DFT results

compound	system	method	remark	result
dissociation step Al(N(CH3)2)Cl2_ads → Al(N(CH3)2)Cl_ads + Cl_ads at the Al-terminated (110) facet of Al3Ti	-	rev-vdW-DF2	-	d(Al–Cl) at the transition state for the bond being cleaved 3.31 Å; magnitude of the TS imaginary frequency with the slab atoms held fixed 57 1/cm; net charge on the adsorbate at the saddle point (Bader partitioning) -1.39 e; ZPE(TS) − ZPE(reactant state) -0.01 eV
the reaction AlClF2* → AlF2* + Cl* on Al-terminated Al3Ta(110)	-	rev-vdW-DF2	-	d(Al–Cl) at the transition state for the bond being cleaved 5.13 Å; magnitude of the TS imaginary frequency with the slab atoms held fixed 26 1/cm; net charge on the adsorbate at the saddle point (Bader partitioning) -1.23 e; ZPE(TS) − ZPE(reactant state) -0.01 eV
AlHCl* → AlH* + Cl* on Co(0001)	-	rev-vdW-DF2	the saddle is mainly another motion than the bond's breaking	d(Al–Cl) at the transition state for the bond being cleaved 2.36 Å; magnitude of the TS imaginary frequency with the slab atoms held fixed 22 1/cm; net charge on the adsorbate at the saddle point (Bader partitioning) 0.47 e; ZPE(TS) − ZPE(reactant state) -0.01 eV
Al(CH3)Cl2(a) → Al(CH3)Cl(a) + Cl(a) on IrAl(110)-Al/Ir	-	rev-vdW-DF2	-	d(Al–Cl) at the transition state for the bond being cleaved 4.05 Å; magnitude of the TS imaginary frequency with the slab atoms held fixed 22 1/cm; net charge on the adsorbate at the saddle point (Bader partitioning) 0.06 e; ZPE(TS) − ZPE(reactant state) -0.02 eV
reaction AlCpCl* → Al(Cp)* + Cl* on Al/Sc-terminated Al3Sc(111)	-	rev-vdW-DF2	-	d(Al–Cl) at the transition state for the bond being cleaved 2.89 Å; magnitude of the TS imaginary frequency with the slab atoms held fixed 76 1/cm; net charge on the adsorbate at the saddle point (Bader partitioning) -0.55 e; ZPE(TS) − ZPE(reactant state) 0.02 eV
reaction AlCpCl* → Al(Cp)* + Cl* on Al-terminated γ-TiAl(110)	-	rev-vdW-DF2	-	d(Al–Cl) at the transition state for the bond being cleaved 3.43 Å; magnitude of the TS imaginary frequency with the slab atoms held fixed 49 1/cm; net charge on the adsorbate at the saddle point (Bader partitioning) -1.14 e; ZPE(TS) − ZPE(reactant state) -0.01 eV
AlCl3F(a) → AlCl2F(a) + Cl(a) on RhAl(110)-Al/Rh	-	rev-vdW-DF2	-	d(Al–Cl) at the transition state for the bond being cleaved 2.35 Å; magnitude of the TS imaginary frequency with the slab atoms held fixed 54 1/cm; net charge on the adsorbate at the saddle point (Bader partitioning) -0.80 e; ZPE(TS) − ZPE(reactant state) -0.02 eV
Al(acac)Cl2* → Al(acac)Cl* + Cl* on the Al/Co-terminated CoAl(110) surface	acac: acetylacetonate	rev-vdW-DF2	the saddle has no imaginary mode on a rigid slab	d(Al–Cl) at the transition state for the bond being cleaved 2.83 Å; net charge on the adsorbate at the saddle point (Bader partitioning) -1.47 e; ZPE(TS) − ZPE(reactant state) -0.01 eV
AlHCl* → AlH* + Cl* on Cu(111)	-	rev-vdW-DF2	-	d(Al–Cl) at the transition state for the bond being cleaved 3.11 Å; magnitude of the TS imaginary frequency with the slab atoms held fixed 62 1/cm; net charge on the adsorbate at the saddle point (Bader partitioning) 0.40 e; ZPE(TS) − ZPE(reactant state) -0.02 eV